Calculations on an O atom (bonded to 1 In, 1 Ga and 2 Zn; to 1 In, 1 Ga and 1 Zn without the defect; 2.62 Å from the defect) at interstitial H (charge -1; as H on metal; nearest metals Ga at 1.5 Å, Zn at 2.3 Å, Ga at 2.5 Å, Ga at 2.9 Å and Zn at 3.0 Å) in InGaZnO4 in the amorphous phase with HSE06 on r2SCAN geometries (remark: such values missed their lab check; a learned potential made the glass; the structure isn't a minimum in HSE06; usually not the lowest form at this charge) yield a ¹⁷O QCC (C_Q) of 2.00 MHz. Calculations on SiI3N(C(CH3)(NCH(CH3)2))(CH(CH3)2) adsorbed on Ni-terminated δ-Ni2Si(100) (axes b < a < c) with r2SCAN+rVV10//rev-vdW-DF2 (remark: the same calculation in rev-vdW-DF2 missed its lab check on binding energies; a lower, chelated state may have been missed) yield a ΔG_ads (harmonic approximation, 200 °C, 10 Pa) of -0.62 eV, a ΔG_ads (harmonic approximation, 300 °C, 10 Pa) of -0.29 eV and a ΔG_ads (harmonic approximation, 400 °C, 10 Pa) of 0.04 eV. Calculations on the removal of one surface atom as RuF5(g) on RuAl(110) slab, initially bare, with F surface coverage of 16.0 atoms per square nanometre (surface unit cell of 1.00 nm²) with rev-vdW-DF2//r2SCAN+rVV10 (remark: not checked against measurements; a rebuilt layer, which a real surface needn't reach; an upper bound; r2SCAN+rVV10's magnetism here may be an artefact) yield an energy of removal at the most favourable site found, using surface ligands where any are needed of 11.58 eV. Calculations on gaseous BH3 (name: borane) with binary-encounter-Bethe (BEB) theory on Hartree-Fock orbitals with an ωB97M-V threshold (remark: not checked against measurements) yield a σ_ion (total, electron impact, 200 eV) of 2.32 Å², a σ_ion (total, electron impact, 500 eV) of 1.31 Å² and a σ_ion (total, electron impact, 1000 eV) of 0.786 Å². With ωB97M-V//ωB97X-D3(BJ), we obtain for gas-phase dissociative attachment (e + Si2H5(NiPr2) → Si2H5⁻ + NiPr2) (parent molecule: (diisopropylamino)disilane) (remark: not checked against measurements) a reaction threshold energy from thermochemistry at 0 K of 1.79 eV. Calculations on the elementary step CHCHCCHCHCHC* + * → CCHCHCHC* + C2H2* on Rh(111) with optB88-vdW//rev-vdW-DF2 (remark: not checked against measurements) yield a ΔE of reaction with adsorbates at infinite separation of -0.03 eV. With HSE06, we obtain for wurtzite-structure ZnO with 16.7% of its cation sites occupied by Sr (0 GPa, Zn40Sr8O48 quasirandom supercell, single configuration, one polar domain) (remark: not checked against measurements) a stiffness matrix element C11 of 171 GPa, a stiffness matrix element C12 of 102 GPa, a stiffness matrix element C13 of 92 GPa, a stiffness matrix element C33 of 165 GPa and a stiffness matrix element C44 of 36 GPa. Calculations on the gas-phase ligand exchange Ir(CH2CHCH2)(CO)3 + AlH3 → IrH(CO)3 + AlH2(CH2CHCH2) with ωB97X-D3(BJ) yield an activation entropy ΔS‡ at 298 K and 1 bar for the singlet pathway from isolated reactants of -137.7 J/(mol K) and a ZPE(TS) − ΣZPE(isolated reactants) for the singlet path of 5.5 kJ/mol. With transition-state theory on HSE06-D3(BJ)//r2SCAN+rVV10, we obtain for the reaction O-[C3H9Si]* + MoO2Cl2 → O-MoOCl2(O[C3H9Si])* at a full inhibitor layer of hexamethyldisilazane (bound by SiMe3(NHSiMe3) + H* → SiC3H9* + SiC3H11N; 2.8 per nm²) on amorphous SiO2 film surface with an areal OH density of 4.1/nm² (1.45 nm² surface unit cell, gas-phase pressure of 10 Pa) (remark: not checked against measurements; one patch of a glass that a learned potential made; the product can fall back, so it assumes a further step that takes 1 s; the slab has a lower form; with estimated vibrations) a log10 of the site-normalized net reaction rate in s⁻¹ at 250 °C, with competing channels neglected of -11.7, a log10 of the site-normalized net reaction rate in s⁻¹ at 400 °C, with competing channels neglected of -11.1 and a log10 of the site-normalized net reaction rate in s⁻¹ at 550 °C, with competing channels neglected of -11.6. Calculations on interstitial H next to interstitial H in monoclinic HfO2 (space group P21/c) (charge 0, C1 symmetry, local vibrational mode: the 4th highest of 4, mainly a rattling of the whole H2 molecule) with r2SCAN yield a harmonic vibrational frequency of 971 cm^-1. Calculations on the reaction SiH3(NiPr2) → SiH2(NiPr2)* + H* (SiH3(NiPr2) = (diisopropylamino)silane) at a full inhibitor layer of butanethiol (bound by BuSH → C4H9S* + ½ H2; 5.7 per nm²), less one molecule per cell, on clean Ru(0001) (1.57 nm² surface unit cell, gas-phase pressure of 10 Pa) with transition-state theory on optB88-vdW//r2SCAN+rVV10 (remark: not checked against measurements; from a constrained structure, not a true saddle; other bonds change too; the top may be a constrained point on the way into the layer; with estimated vibrations) yield a log10 of the site-normalized net reaction rate in s⁻¹ at 150 °C, with competing channels neglected of -4.1, a log10 of the site-normalized net reaction rate in s⁻¹ at 250 °C, with competing channels neglected of -3.6 and a log10 of the site-normalized net reaction rate in s⁻¹ at 350 °C, with competing channels neglected of -3.3. With HSE06 on r2SCAN+rVV10 geometries, we obtain for polar orthorhombic (Pca21) HfO2 with Ca on 3.12% of the cation sites and compensating vacancies on 1.56% of the O sites ((111) film at +2% biaxial strain, one quasi-random Hf31CaO63 cell, uniform polarization reversal with oxygen crossing the cation planes, through Pbcm) a computed energy gap (at the transition state) of 5.09 eV. Calculations on an unsupported ultrathin film of alpha-phase Al2O3 (corundum, R-3c) consisting of 12 cation layers parallel to (10-10) (indices based on a 4.8 × 4.8 × 13.0 Å unit cell, -2% in-plane biaxial strain, no adsorbates) with PBEsol on r2SCAN+rVV10 geometries (remark: not checked against measurements) yield an E_surf (mean of both faces, relative to the equally strained crystal) of 2.19 J/m², an energy relative to the bulk α (corundum, R-3c) phase without strain of 378.6 meV per cation, an energy of the equally strained crystal that it was cut from relative to the bulk α (corundum, R-3c) phase without strain of 41.3 meV per cation and an absolute value of the vacuum-level discontinuity across the film of 0.00 eV. With RPBE//r2SCAN+rVV10, we obtain for the reaction Zr* + 4 F* + CO(g) → Zr vacancy + ZrF4(CO)(g) at a top Zr atom (originally bonded to already come out onto the surface, 6.4 Å from its site, and has 6 F) on fluorinated monoclinic ZrO2(-111) surface at a F coverage of 18.0 nm⁻² (rebuilt surface, 1.33 nm² simulation cell) (remark: not checked against measurements; the surface has many rebuilt forms, and lower ones may exist; the surface is metastable, as it has a lower form) a ΔE_overall per atom removed of 0.80 eV. With optB88-vdW//r2SCAN+rVV10, we obtain for the reaction Si-H* + MoO2Br2 → Si-(MoO2Br2·H)* on H/Si(100)-(2×1) at one H per dimer atom (1.18 nm² surface unit cell) (remark: not checked against measurements) a reaction energy to the adsorbed products, relative to the separated reactants of -0.73 eV. Calculations on Ru(EtCp)2 adsorbed on β-Si3N4(0001) with 6.0 NH2 and 6.0 NH per nm² (coverage 0.67 per nm², intact) with r2SCAN+rVV10 yield an E_def(surface) of 0.05 eV, an adsorbate contribution to the deformation energy of 0.02 eV, an interaction energy of the strained adsorbate and surface in the distortion/interaction analysis of -0.84 eV and a non-local dispersion part of the adsorption energy of -0.54 eV. With r2SCAN+rVV10, we obtain for a sulfur adatom on nickel (111) (remark: this method missed its lab check on barriers) an adatom migration barrier for hopping in the most favorable direction of 0.311 eV. Calculations on Si randomly substituted for Mo in Mo2 N1 (space group I41/amd, no. 141) (9% of Mo sites, equivalent to 6.2 per 100 total lattice sites) with PBEsol (remark: the perfect host distorts too; even the perfect host changes shape in PBEsol, so it may not keep this structure; a cell changed shape, which a film might not allow) yield a d_min(Si–Si) of 2.66 angstrom, a smallest separation between any silicon atom and its nearest nitrogen neighbour of 1.78 angstrom, a smallest separation between any silicon atom and its nearest molybdenum neighbour of 2.47 angstrom, a d_min(N–N) of 2.53 angstrom, a smallest separation between any nitrogen atom and its nearest molybdenum neighbour of 2.00 angstrom and a d_min(Mo–Mo) of 2.60 angstrom. Calculations on the F(O) defect in α-quartz GeO2 (space group P3121, no. 152) (charge 0, spin 1/2, about C1 symmetry, nucleus: O with 2 Ge at 1.73 to 1.74 Å, 4.14 Å from the atom with the most spin) with DD-PBE0 on HSE06 geometries (remark: this charge is never the stable one) yield an isotropic ¹⁷O HFCC of -3.66 MHz, a ¹⁷O anisotropic HFCC A_aniso (A∥ = A_iso + 2A_aniso) of -1.05 MHz, a ¹⁷O quadrupolar coupling constant C_Q of -7.22 MHz and a N↑ − N↓ in the atom's Voronoi cell of 0.006 electrons. Calculations on one triplet O2 molecule in Si2N2O glass with r2SCAN on r2SCAN+rVV10 geometries (remark: not checked against measurements; a learned potential made the glass; the search can miss sites where the gas takes an electron or reacts; for the intact gas, which may also react with the glass; in some cells the gas is partly an ion, which semilocal DFT favours, or the gas reacts beyond the saddle, or another electronic state may be lower, or some of the gas's spin passes to the glass) yield a permeation energy barrier ΔE_perm (top of the easiest pathway through the glass, with the free gas as zero), median value for 5 cells of 3.72 eV and a median of E_TS − E_min for diffusion over 5 cells (TS: highest point of the easiest path through the glass, min: lowest-energy site) of 3.09 eV. Calculations on (CH3)3CN surface species on an Al3Ta(110) slab with aluminum termination with rev-vdW-DF2 yield an adsorbate net charge from Bader charge analysis of -1.56 e, a change in work function due to adsorption of one adsorbate per 1.4 nm² of -0.29 eV and a maximum harmonic vibrational wavenumber of the adsorbate of 3005 cm^-1. With r2SCAN+rVV10//rev-vdW-DF2, we obtain for the elementary step MoO2Cl* + * → MoO2* + Cl* on Mo(111) (remark: the same calculation in rev-vdW-DF2 missed its lab check) a barrier height from the adsorbed reactant to the transition state of 0.32 eV. With PBEsol, we obtain for tetragonal (P42/nmc) ZrO2 with Al on 12.5% of the cation sites, Ti on 6.25% of the cation sites and compensating vacancies on 3.12% of the O sites (stress-free, one quasi-random Zr26Al4Ti2O62 cell) (remark: the same calculation in r2SCAN+rVV10 missed its lab check) a relative energy with respect to the ferroelectric Pca2_1 phase of -47.3 meV per formula unit. With ωB97M-V//ωB97X-D3(BJ), we obtain for the gas-phase dissociation Hthd⁻ → thd⁻ + H (parent molecule: 2,2,6,6-tetramethyl-3,5-heptanedione (enol), thd: the neutral radical of the 2,2,6,6-tetramethyl-3,5-heptanedionato ligand) (remark: not checked against measurements; more diffuse functions might bind the anion more; the ion is at best metastable; a dipole-bound anion wouldn't show in this basis) a reaction energy for dissociation at 0 K of 1.35 eV. Calculations on a free-standing (001) film of 4 cation layers cut from tetragonal (P42/nmc) Hf0.5Zr0.5O2 (indexed on a 3.6 × 3.6 × 5.2 Å cell, Hf and Zr in alternate planes, bare) with r2SCAN+rVV10 (remark: not checked against measurements; it may have no barrier to the lower form; only metastable) yield a diagonal component of the surface stress tensor along the 5.06 Å cell edge (tension positive) of 1.99 N/m, a surface stress perpendicular to the 5.06 Å cell edge (tensile positive) of 2.05 N/m and an absolute shear surface stress along the 5.06 Å lattice vector of 6.01 N/m. With r2SCAN, we obtain for H_i in a-In-Zn-O (In:Zn = 5:1) (mean over O sites coordinated by 3 In and 1 Zn) (remark: a learned potential made the glass; not checked against measurements) an energy relative to the average O site, charge +1 of 0.02 eV. With r2SCAN + SOC + Boltzmann transport with a constant mean free path, we obtain for Ca1 Pd5 (space group P6/mmm, no. 191) (after r2SCAN structural relaxation) (remark: not checked against measurements) a transverse orbital magnetoresistance ratio averaged over three axes for field times mean free path of 100 T nm of 1.9 %, a transverse orbital magnetoresistance ratio averaged over three axes for field times mean free path of 1000 T nm of 43 %, an ordinary (orbital) longitudinal magnetoresistance averaged over three axes at a field–mean-free-path product of 100 T nm of 0.88 % and an ordinary (orbital) longitudinal magnetoresistance averaged over three axes at a field–mean-free-path product of 1000 T nm of 18 %. With ωB97M-V//r2SCAN+rVV10, we obtain for AlCl3 adsorption on AlN(0001) with F coverage of three quarters relative to the top Al atoms (coverage 1.00 per nm², reacted: split into AlCl2 (on Al and F) and Cl (on Al), 1 Al-Cl bond opened) (remark: not checked against measurements; the slab has an unscreened polarization field; counts from the monomer, though the vapour can be largely dimers; other products may be lower) a reactive adsorption energy E_ads vs. gas-phase adsorbate (more negative = stronger binding) of -3.82 eV. With transition-state theory on r2SCAN+rVV10, we obtain for the reaction HfCp2Me2 → C12H15Hf* + H* (by C-H scission; HfCp2Me2 = bis(cyclopentadienyl)dimethylhafnium) on bare W(110) (1.13 nm² cell, gas at 10 Pa) (remark: this method missed its lab check on sticking probabilities; a higher saddle may lie on the way; a lower path may exist; with estimated vibrations) a base-10 logarithm of the reactive sticking coefficient, 250 °C of 0.0. With HISS, we obtain for O_i in a-In-Zn-O (In:Zn = 1:3) (at a site where it rests at charge 0 as a peroxide ion, with O bonded to Zn at 2.00 Å, Zn at 2.08 Å, Zn at 2.22 Å, and O bonded to Zn at 2.04 Å, In at 2.13 Å, Zn at 2.13 Å, Fermi level at the conduction band minimum, against ½O2) (remark: a learned potential made the glass; not checked against measurements, and a related check on crystals missed; one site in one model) an energy required to form the defect in charge state 0 of 0.86 eV and an energy required to form the defect in charge state -2 of -0.98 eV. Calculations on the gas-phase ion-pair formation e⁻ + LuMe3 → LuMe2⁺ + CH3⁻ + e⁻ with CCSD(T)//ωB97X-D3(BJ) (remark: not checked against measurements) yield a reaction threshold energy from thermochemistry at 0 K of 8.70 eV. With r2SCAN-D4//ωB97X-D3(BJ), we obtain for the gas-phase dissociative ionization e⁻ + SiMe(OEt)3 → Si(OEt)3⁺ + CH3 + 2 e⁻ (remark: not checked against measurements) a reaction threshold energy from thermochemistry at 0 K of 9.71 eV.